bare Ge(100), with buckled dimers (p(2×2)), surface Ge atom (bonded to 3 Ge, and to Cl of the adsorbate; 0.5 Å below the adsorbate-free surface's top heavy atom) beside reacted SiCl4 (split into Cl3Si (on Ge) and Cl (on Ge)), coverage 0.78 per nm² / r2SCAN+rVV10 (remark: other products may be lower) / min. Ge-Ge bond distance: 2.46 Å / upper end of the Ge–Ge bond-length range: 2.51 Å / surface–adsorbate Ge–Cl bond length: 2.19 Å